Task: estimate the r²SCAN result for Ca<sub>2</sub>ZnRuO<sub>6</sub> [C2/m, no. 12].
Answer: bulk over shear modulus 3.40, longitudinal sound speed 6.55 km/s, transverse sound speed 3.01 km/s, mean sound speed 3.39 km/s, Debye temperature 447 K and minimum lattice thermal conductivity 1.4 W/(m K)

Task: estimate the r²SCAN result for Mg<sub>2</sub>HfIr<sub>3</sub> [Cmmm, no. 65] (remark: metallic, and in good metals electrons carry most of the heat).
Answer: bulk over shear modulus 1.90, longitudinal sound speed 4.64 km/s, transverse sound speed 2.58 km/s, mean sound speed 2.87 km/s, Debye temperature 342 K and minimum lattice thermal conductivity 0.87 W/(m K)

Q: What does r2SCAN+rVV10 give for La<sub>5</sub>PtTe<sub>4</sub> [I4/mmm, no. 139] (remark: metallic, and in good metals electrons carry most of the heat)?
A: The bulk over shear modulus is 2.11, the longitudinal sound speed is 3.70 km/s, the transverse sound speed is 2.00 km/s, the mean sound speed is 2.23 km/s, the Debye temperature is 208 K and the minimum lattice thermal conductivity is 0.42 W/(m K).

Q: What does r2SCAN+U give for Ba<sub>2</sub>VO<sub>4</sub> [I4/mmm, no. 139]?
A: The bulk over shear modulus is 1.99, the longitudinal sound speed is 5.26 km/s, the transverse sound speed is 2.89 km/s, the mean sound speed is 3.22 km/s, the Debye temperature is 387 K and the minimum lattice thermal conductivity is 1.0 W/(m K).

Q: What does r²SCAN give for A15 Cr<sub>3</sub>Ge (remark: metallic, and in good metals electrons carry most of the heat)?
A: The bulk over shear modulus is 0.70, the longitudinal sound speed is 5.37 km/s, the transverse sound speed is 3.76 km/s, the mean sound speed is 4.08 km/s, the Debye temperature is 520 K and the minimum lattice thermal conductivity is 1.3 W/(m K).

Task: estimate the r2SCAN+rVV10 result for In7Br9 [Pa-3].
Answer: bulk over shear modulus 1.93, longitudinal sound speed 2.45 km/s, transverse sound speed 1.35 km/s, mean sound speed 1.51 km/s, Debye temperature 143 K and minimum lattice thermal conductivity 0.29 W/(m K)

Q: What does r2SCAN+rVV10 give for C<sub>12</sub>H<sub>36</sub>Cl<sub>3</sub>CrO<sub>6</sub>S<sub>6</sub> [R-3, no. 148]?
A: The bulk over shear modulus is 2.24, the longitudinal sound speed is 3.81 km/s, the transverse sound speed is 2.02 km/s, the mean sound speed is 2.25 km/s, the Debye temperature is 309 K and the minimum lattice thermal conductivity is 0.92 W/(m K).

Task: estimate the r²SCAN result for Ti<sub>2</sub>VPd [P4/mmm, no. 123] (remark: metallic, and in good metals electrons carry most of the heat).
Answer: bulk over shear modulus 2.59, longitudinal sound speed 5.57 km/s, transverse sound speed 2.81 km/s, mean sound speed 3.15 km/s, Debye temperature 377 K and minimum lattice thermal conductivity 1.0 W/(m K)

Task: estimate the r²SCAN result for Sr<sub>2</sub>Cu<sub>2</sub>SeSF<sub>2</sub> [P4mm, no. 99].
Answer: bulk over shear modulus 2.07, longitudinal sound speed 4.63 km/s, transverse sound speed 2.51 km/s, mean sound speed 2.80 km/s, Debye temperature 322 K and minimum lattice thermal conductivity 0.80 W/(m K)

Q: What does r²SCAN give for ZrAuGaAl [Pmmm, no. 47] (remark: metallic, and in good metals electrons carry most of the heat)?
A: The bulk over shear modulus is 2.13, the longitudinal sound speed is 4.74 km/s, the transverse sound speed is 2.55 km/s, the mean sound speed is 2.84 km/s, the Debye temperature is 327 K and the minimum lattice thermal conductivity is 0.81 W/(m K).

Q: What does r²SCAN give for YP<sub>2</sub> [P2<sub>1</sub>/c, no. 14] (remark: metallic, and in good metals electrons carry most of the heat)?
A: The bulk over shear modulus is 1.44, the longitudinal sound speed is 6.32 km/s, the transverse sound speed is 3.80 km/s, the mean sound speed is 4.20 km/s, the Debye temperature is 462 K and the minimum lattice thermal conductivity is 1.1 W/(m K).

Task: estimate the r2SCAN+rVV10 result for La<sub>6</sub>Sb<sub>2</sub>Te<sub>3</sub>S [C2/m, no. 12] (remark: metallic, and in good metals electrons carry most of the heat).
Answer: bulk over shear modulus 1.87, longitudinal sound speed 4.08 km/s, transverse sound speed 2.28 km/s, mean sound speed 2.54 km/s, Debye temperature 236 K and minimum lattice thermal conductivity 0.47 W/(m K)